Simulation summary

Task: estimate the r2SCAN result for ordered Ge0.25Si0.75 (P-4m2, no. 115) (under 0.5 GPa).
Answer: change in volume -0.542 %

Task: estimate the PBEsol result for Y2AgAuTe (P-6m2, no. 187) (under 1.5 GPa).
Answer: change in volume -1.996 %